Simulation summary

freestanding (101)-oriented rutile TiO$_{2}$ (P42/mnm) film 3 cation layers thick, bare by PBEsol on r²SCAN+rVV10 geometries (remark: not checked against measurements; these methods wrongly put other TiO2 phases below rutile) => energy relative to the bulk rutile (P42/mnm) phase 660.5 meV per cation